Simulation summary

Ag2PdAuI6 in P-1 by HSE → sizes of the largest moments within atomic spheres (Au) 0.23 μB, sizes of the largest moments within atomic spheres (I) 0.10 μB